First-principles data

Task: estimate the r²SCAN result for Pt3Ni5Ge5Si3 (Cm).
Answer: lattice constant a 11.84 Å, lattice constant b 6.998 Å and lattice constant c 5.409 Å